Computed values

monoclinic ZrO2 (space group P21/c), Sc–Ta defect pair (Sc_Zr–Ta_Zr), charge +1, spin 1/2, about C1 symmetry, nucleus: Zr with 7 O at 2.06 to 2.23 Å, 2.2 Å from the atom with the most spin by PBEsol on HSE06 geometries (remark: the isotropic part is numerically unsure by about 3 MHz; the isotropic part lacks core polarization) -> ⁹¹Zr Fermi contact term A_iso 6.85 MHz
ordered Hf0.5Zr0.5O2 (space group Pc), Y–H defect pair (Y_Zr–H_i), polar orthorhombic phase, Hf and Zr in alternate (001) planes, charge +1, spin 1/2, about C1 symmetry, nucleus: Zr with 7 O at 2.07 to 2.20 Å and 1 H at 2.43 Å, 3.2 Å from the atom with the most spin by HSE (remark: a lower, rearranged state exists; the isotropic part is numerically unsure by about 3 MHz; the isotropic part lacks core polarization) -> ⁹¹Zr Fermi contact term A_iso 3.02 MHz